Simulation summary

amorphous HfO2 film on amorphous In3GaZn2O8, O atom (bonded to 1 H at 1.01 Å, 2 Hf at 2.27 to 2.33 Å and 1 In at 2.36 Å; bonded to the added H; 0.5 Å into the amorphous HfO2 from the interface) at an O vacancy with added 2 H (charge +4; at the interface) in a stack / PBEsol ΔSCF on HSE06 geometries (remark: atoms' shifts narrowly missed their lab check; one small model of the interface; includes a wider rearrangement of the stack; the passivant doesn't stay bonded at the defect) / O 1s chemical shift relative to the same atom in the absence of the defect 1.75 eV / initial-state component of the O 1s CLS vs. the same atom in the defect-free cell 1.35 eV / final-state contribution to the O 1s core-level shift relative to the same atom without the defect 0.40 eV
Si-O hydrolysis of SiF3-OHf(OH)3(aq) by H2O (Hf silicate cluster), +3 explicit H2O, pure H2O, associative / LC-ωPBE-D3(BJ)/SMD//B3LYP-D4 (remark: this method missed its lab check; includes the metal's uptake of water; the metal may hold too few waters; forms with a further bridge, which can be much lower, were left out) / reactant-complex free energy at 25 °C, referenced to the free reactants -47.4 kJ mol⁻¹ / free energy of TS1 (Si–O formation with H transfer) relative to the isolated reactants at 25 °C -19.1 kJ mol⁻¹ / ΔG of the first intermediate (adduct) vs. separated reactants at 25 °C -55.3 kJ mol⁻¹ / ΔG(TS2, 2 H transfers) vs. separated reactants at 25 °C -14.7 kJ mol⁻¹ / ΔG of the second intermediate vs. separated reactants (adduct, 25 °C) -33.1 kJ mol⁻¹ / relative Gibbs energy of the third transition state (Si-O bond formation, 25 °C, separated reactants = 0) -16.0 kJ mol⁻¹
bare m-ZrO2(-111) surface, N atom (in C4H12HfN2; bonded to 2 C and Hf, and to Zr of the surface; one of 2 alike) of the adsorbed product of the step Hf(NMe2)3* → Hf(NMe2)2* + NMe2* (earlier: Hf(NMe2)4 dissociates at its bond to NMe2), adsorbate coverage of 0.75 per nm² / HSE06 ΔSCF on r2SCAN+rVV10 geometries (remark: not checked against measurements; the product may have lower forms) / shift of the nitrogen 1s binding energy from that of nitrogen bonded to 2 C and one Hf in tetrakis(dimethylamino)hafnium vapour 0.45 eV
clean Ta(110), F atom (in FS; bonded to S) of reacted SF6 (split into FS (on Ta) and 5 × F (on Ta)), adsorbate coverage of 0.81 per nm² / r2SCAN ΔSCF on r2SCAN+rVV10 geometries (remark: its lab check passed, but had no case like this; other products may be lower) / F 1s binding energy (referenced to the Fermi level, calibrated to one measured line) 683.45 eV
3C-SiC (F-43m), Al on Si's site next to B on C's site, 3C polytype, charge -1, spin 1/2, about C3v symmetry, nucleus: Si with 3 C at 1.89 to 1.91 Å and 1 B at 1.91 Å, 1.91 Å from the atom with the most spin, mean of 3 alike / PBEsol on HSE06 geometries (remark: the isotropic part lacks core polarization) / A_iso(²⁹Si) 13.8 MHz / axial component b of the ²⁹Si hyperfine tensor (A∥ = a + 2b) -1.43 MHz
hydroxylated anatase TiO2(001) surface with a terminal OH density of 4.7 nm⁻², reaction O-Ti(OtBu)3* + H2O → O-Ti(OH)(OtBu)2* + tBuOH (co-reactant's ligand exchange; following O-H* + Ti(OtBu)4 → O-Ti(OtBu)3* + tBuOH; the grafted Ti is bonded to one O and one OH of the surface), 1.28 nm² surface cell / r2SCAN+rVV10 / product-state bond length of the newly formed Ti–O bond 1.85 Å / product-state bond length of the newly formed H–O bond 0.98 Å
Ge–Ge scission by F⁻ in aqueous media (germanium modeled as the Ge(GeH3)(OH)2–GeH3 cluster), 1 extra explicit H2O, 1 M etchant, associative mechanism / PBE0-D3(BJ)/SMD//B3LYP-D4 (remark: this method missed its lab check; with so few waters the separated reactants lie too high, so the etchant seems too reactive) / reactant-complex free energy at 25 °C, referenced to the free reactants -4.5 kJ mol⁻¹ / relative Gibbs energy of TS1 (Ge-F formation, 25 °C, separated reactants taken as zero) 26.3 kJ mol⁻¹ / ΔG of the first intermediate (adduct) vs. separated reactants at 25 °C 15.0 kJ mol⁻¹ / ΔG‡ of TS2 (Ge–Ge scission, 25 °C) measured from the separated reactants 66.8 kJ mol⁻¹ / Gibbs free energy of the second intermediate (bond cleaved, new group on the central atom) relative to the separated reactants at 25 °C 60.1 kJ mol⁻¹ / ΔG‡ for H transfer via TS3 measured from the separated reactants at 25 °C 77.9 kJ mol⁻¹
one additional Ar atom incorporated in an amorphous W2N matrix, in one cell, at the most stable site, with nearby atoms N 2.49, W 2.51, N 2.59, N 2.75, N 2.85, N 2.87, W 2.94, W 3.10, W 3.12, W 3.14 Å away, without zero-point energy / RPBE on rescaled r2SCAN geometries (remark: not checked against measurements; a cell of the glass isn't fully settled; a most stable site has a host atom moved to another place, and a lower one may have been missed; a learned potential made the glass) / E_sol at the most favorable site per atom, from gaseous Ar 4.52 eV
reaction Rh(EtCp)(chd)* → Rh(cyclo[C(CHCH3)CHCHCHCH])(chd)* + H* on Rh(100), chd: 1,3-cyclohexadiene / harmonic transition-state theory on RPBE//rev-vdW-DF2 (remark: a bond is so stretched that an adsorbate may be little more than its pieces; an adsorbate's ring lies on the surface, and has nearly left its metal) / lg(k_rev/s⁻¹) at 300 °C, site-normalised, unit coverages -5.9
reaction Al(hfac)I2* → AlI2* + hfac* on Al/Cu-terminated θ-CuAl2(101), hfac: hexafluoroacetylacetonate / harmonic transition-state theory on RPBE//rev-vdW-DF2 (remark: DFT didn't follow the whole path) / log10 of the reactive sticking coefficient at 300 °C -11.8
amorphous In-Ga-Zn oxide (In:Ga:Zn = 1:3:2), O atom (bonded to 1 In and 2 Ga; 2.57 Å from the defect) at an O vacancy (charge +2; the missing O was bonded to 2 In, 1 Ga and 1 Zn; nearest metals Zn at 2.2 Å, In at 2.3 Å, In at 2.3 Å, Ga at 2.9 Å and Ga at 3.2 Å) / LAK on r2SCAN geometries (remark: such values missed their lab check; a learned potential made the glass) / ¹⁷O quadrupole coupling C_Q (eQV_zz/h) 4.00 MHz
non-crystalline In-Zn oxide of metal composition In:Zn = 2:1, Zn atom (bonded to 5 O; 3.82 Å from the defect) at an O vacancy holding one H (charge +1; as H on metal; the missing O was bonded to 3 In and 1 Zn; nearest metals In at 2.3 Å, In at 2.4 Å, In at 2.4 Å, Zn at 2.7 Å and In at 2.9 Å) / LAK on r2SCAN geometries (remark: such values missed their lab check; a learned potential made the glass; the structure isn't a minimum in HSE06; includes a lasting rearrangement of the glass) / C_Q(⁶⁷Zn) 12.8 MHz